First-principles data

With r2SCAN with HSE06 band edges, we obtain for the Zr_Sc defect in orthorhombic MgScGaO4 (Imma) (optimal growth conditions for forming the defect) (remark: further charges may be stable) a formation energy with Fermi level at valence band top (charge +1) of -2.92 eV and a formation energy with Fermi level at valence band top (charge 0) of 1.42 eV. Calculations on the lutetium orthoaluminate perovskite (001) surface (outermost layer 2 O, subsurface O) with r2SCAN yield a filled surface states above valence top of 0.50 eV, an empty surface states below conduction bottom of 2.21 eV and a tensile surface stress averaged over directions of 2.8 N/m. With r2SCAN, we obtain for the (001) face of orthorhombic potassium pentafluoroantimonate (K2SbF5) (Cmcm) (outermost layer 2 F, subsurface K2SbF, from the bulk band edges) an ionization potential of 6.77 eV. With r2SCAN, we obtain for the triclinic calcium arsenate fluoride apatite (100) surface (outermost layer half a layer of Ca, subsurface O, from the bulk band edges) an ionization potential of 6.81 eV.